Simulation summary

Crystal & Space group & System & Theory & Remark & Result \\
\hline
trigonal indium scandium aluminum arsenide In$_2$ScAlAs$_4$ & P3m1 & - & PET-OMat-S (machine-learned potential) & - & incompressibility 53 GPa \\
monoclinic Sn$_2$GeSi$_3$N$_8$ & Pm & uniaxial [001] strain of +2.4% & HSE06@PBE & - & theoretical lowest direct bandgap 3.215 eV \\
orthorhombic zirconium titanium vanadium silicide Zr$_2$TiVSi$_4$ & Pmm2 & - & MACE-MPA-0 (machine-learned potential) & - & mean atomic volume 16.3 A^3/atom \\
In2Ga3BN6 & P3m1 & - & PET-OMAD-S (machine-learned potential) & without LO-TO splitting & highest phonon wavenumber at q = 0 (without LO–TO splitting) 1099 1/cm \\